Simulation summary

| Compound | Case | Theory | Remark | Result |
|---|---|---|---|---|
| Si(100)-(2×1), with one Cl on each dimer atom | etch step (*Si)SiCl3 + HCl(g) → *SiH + SiCl4(g) (HCl breaking the last Si-Si back bond; once the site has reacted with 2 HCl), 1.18 nm² cell | r²SCAN+rVV10 | not checked against measurements; includes the strain of a crowded layer; other bonds change too | ΔE (separated reactants → separated products) -1.56 eV; reaction energy from the separated reactants to the adsorbed products, before desorption -1.95 eV; energy of the desorbed gaseous product relative to its adsorbed state 0.38 eV |
| a-Al₂O₃ (7.2 OH/nm²) | reaction O-H* + Mo(NMe2)4 → O-Mo(NMe2)3* + HNMe2 (Mo(NMe2)4 = tetrakis(dimethylamido)molybdenum), 1.11 nm² periodic slab model | HSE06-D3(BJ)//r²SCAN+rVV10 | not checked against measurements; one patch of a glass that a learned potential made; the slab has a lower form | reaction energy between isolated reactants and isolated products -0.81 eV; E(separated products) − E(separated reactants), with the surface annealed -1.35 eV |
| the reaction (MeCp)* + O* → cyclo[C(CH2)CHCHCHCH]* + OH* on Ir(111) | - | optB88-vdW//rev-vdW-DF2 | not checked against measurements | ΔE_r (each adsorbed species calculated separately) -0.18 eV |
| dissociation of adsorbed CH₄ into adsorbed CH₃ and H on C-precovered Mo(321) (5.4 C atoms per nm²) | periodic surface cell of 1.11 square nanometres | RPBE//rev-vdW-DF2 | not checked against measurements; the surface itself rearranges; the layer rearranges into a lower form than its reference; the layer has a lower arrangement that the search missed | ΔE_r (each adsorbed species calculated separately) -1.10 eV |
| SiH₃N(CH₃)₂* → N(CH₃)₂* + SiH₃* on the Si-terminated (101̄1) surface of hexagonal MoSi₂ | - | rev-vdW-DF2 | not checked against measurements | ΔE_r (each adsorbed species calculated separately) -0.91 eV |
| the reaction cyclo[CH2CH2CH2CH2CH2CH]* → cyclo[CH2CH2CH2CH2CHCH]* + H* on Al-terminated γ-TiAl(110) | - | r²SCAN+rVV10//rev-vdW-DF2 | not checked against measurements; the slab's lower magnetic state isn't used | ΔE_r (each adsorbed species calculated separately) -0.16 eV |
| bare tungsten(110) | reaction HfCl4 → HfCl3* + Cl* at a full inhibitor layer of (dimethylamino)trimethylsilane (bound by SiMe3(NMe2) → SiC5H14N* + ½ H2; 2.0 per nm²), 1.48 nm² periodic slab model | optB88-vdW//r²SCAN+rVV10 | not checked against measurements; the inhibitors move aside, over an unknown barrier | final-state energy with products adsorbed, relative to reactants at infinite separation -1.36 eV |
| surface reaction CF₄_ads → CF₃_ads + F_ads on single-crystal Rh(211) | - | RPBE//rev-vdW-DF2 | not checked against measurements | ΔE_r (each adsorbed species calculated separately) -0.47 eV |
| Si₃₂P₄O₇₄ model of phosphosilicate glass with one phosphorus atom per eight silicon atoms | reaction Si-O + HBr → Si-Br + H-O of one molecule with one Si-O bond, one typical bond, r = 1.61 Å, θ(Si–O–Si) = 158°, nearest neighbors of attacked Si: 4 O, of leaving O: 2 Si | r²SCAN on r²SCAN+rVV10 geometries | the same calculation in r2SCAN+rVV10 missed its lab check on reaction energies; the glass is a bond-switching model | ΔE_r with respect to the isolated gas molecule and the empty glass host (exothermic if < 0) 1.02 eV |
| the reaction CH2C(C)C(CH2)CH2* → CH2CCH2* + CH2CC* on Al-terminated RuAl(100) | - | r²SCAN+rVV10//rev-vdW-DF2 | not checked against measurements | ΔE_r (each adsorbed species calculated separately) 0.76 eV |
| H-free amorphous silicon oxycarbide with 9 at.% C (Si₄₂C₁₀O₆₄ model) | reaction Si-O + HF → Si-F + H-O of one molecule with one Si-O bond, one typical bond, r = 1.61 Å, θ(Si–O–Si) = 122°, nearest neighbors of attacked Si: 4 O, of leaving O: 2 Si | r²SCAN on r²SCAN+rVV10 geometries | the same calculation in r2SCAN+rVV10 missed its lab check on reaction energies; the glass is a bond-switching model; the attacked bond doesn't fully break | ΔE_r with respect to the isolated gas molecule and the empty glass host (exothermic if < 0) 0.23 eV |
| reaction Ru(CH3C(CH)CHC(CH2)CH3)(EtCp)* → Ru(EtCp)* + CH3C(CH)CHC(CH2)CH3* on Ru(0001) | - | r²SCAN+rVV10//rev-vdW-DF2 | this method puts whole depositions too far uphill | ΔE_r (each adsorbed species calculated separately) -0.40 eV |
| CH₃NC* → CH₃* + CN* on the Mo/N-terminated β-Mo₂N(001) surface | - | optB88-vdW//rev-vdW-DF2 | not checked against measurements | ΔE_r (each adsorbed species calculated separately) -0.26 eV |
| loss of one I atom from adsorbed SiH₃I to the surface, forming SiH₃* and I*, on Si-terminated WSi₂(112) in the tetragonal phase | - | optB88-vdW//rev-vdW-DF2 | not checked against measurements | ΔE_r (each adsorbed species calculated separately) -1.31 eV |
| surface reaction CH₃CH(CH₃)OH_ads → CH₃CH(CH₃)O_ads + H_ads on single-crystal Ni(111) | - | rev-vdW-DF2 | not checked against measurements | ΔE_r (each adsorbed species calculated separately) -0.68 eV |
| dissociation of adsorbed CH₂NH into adsorbed CH₂ and NH on the Si-terminated NiSi₂(111) surface | - | optB88-vdW//rev-vdW-DF2 | not checked against measurements | ΔE_r (each adsorbed species calculated separately) 0.44 eV |
| AlN(0001), with NH2 on three in four of the top Al atoms and NH3 on the rest | reaction N-H* + Hf(MeCp)2Me2 → N-Hf(MeCp)Me2* + MeCpH (Hf(MeCp)2Me2 = dimethylbis(methylcyclopentadienyl)hafnium), 1.00 nm² cell | r²SCAN+rVV10 | not checked against measurements; the polar slab has an unscreened field | final-state energy with products adsorbed, relative to reactants at infinite separation -0.36 eV; reaction energy between isolated reactants and isolated products 0.14 eV; energy cost of desorbing the volatile by-product 0.50 eV |
| NH₂/NH-terminated amorphous Si₃N₄ (4.3 NH₂/nm², 4.3 NH/nm²) | reaction [C6H4N3]* + HfCl4 → Cl* + [C6H4N3]HfCl3 at a full inhibitor layer of benzotriazole (bound by benzotriazole + NH2* → C6H4N3* + NH3; 3.4 per nm²), less one molecule per cell,, 1.16 nm² periodic slab model | ωB97M-V//r²SCAN+rVV10 | not checked against measurements; its edge-sharing tetrahedra may be unusually reactive; one patch of a glass that a learned potential made; the slab has a lower form | final-state energy with products adsorbed, relative to reactants at infinite separation -1.09 eV; reaction energy between isolated reactants and isolated products 0.26 eV |
| reaction of adsorbed CpTiCl3 with adsorbed Al(CH₃)₂ to give adsorbed CpTiCl2 and Al(CH₃)₂Cl on Al₃Ti(110) with Al termination | - | optB88-vdW//rev-vdW-DF2 | this method puts whole depositions too far uphill; an adsorbate has partly split | ΔE_r (each adsorbed species calculated separately) -0.70 eV |
| the reaction CH3CH2CH2CH3* → CH3CH2CH2CH2* + H* on Al/Sc-terminated Al3Sc(111) | - | optB88-vdW//rev-vdW-DF2 | not checked against measurements | ΔE_r (each adsorbed species calculated separately) 0.10 eV |
| surface reaction CH₃C(N)NH₂_ads → CH₃C(N)NH_ads + H_ads on single-crystal Co(0001) | - | RPBE//rev-vdW-DF2 | not checked against measurements | ΔE_r (each adsorbed species calculated separately) 0.21 eV |
| AlBr₂Cl(ads) → AlBr₂(ads) + Cl(ads) on Al-terminated Al₃Ta(110) | - | rev-vdW-DF2 | this method puts whole depositions too far uphill | ΔE_r (each adsorbed species calculated separately) 0.42 eV |
| methylated amorphous SiO2 (a model of SiOCH), with 2.8 Si-CH3 and 1.4 OH per nm² | reaction O-H* + MoF6 → O-MoF5* + HF, 1.45 nm² cell | r²SCAN+rVV10 | not checked against measurements; one patch of a glass that a learned potential made; the slab may have a lower form | final-state energy with products adsorbed, relative to reactants at infinite separation -0.57 eV; reaction energy between isolated reactants and isolated products -0.21 eV; energy cost of desorbing the volatile by-product 0.36 eV |
| amorphous SiBCN with 8 at.% H (Si₂₈B₂₄N₅₄C₈H₁₀ model) | reaction B-C + H2O → B-OH + H-C of one molecule with one B-C bond, arithmetic mean across 3 typical bonds | PBE0-D3(BJ) on r²SCAN+rVV10 geometries | the same calculation in r2SCAN+rVV10 missed its lab check on reaction energies; the glass is a bond-switching model; this glass's gap and easiest reactions may be those of defects; many such bonds gave no path | ΔE_r with respect to the isolated gas molecule and the empty glass host (exothermic if < 0) -0.26 eV |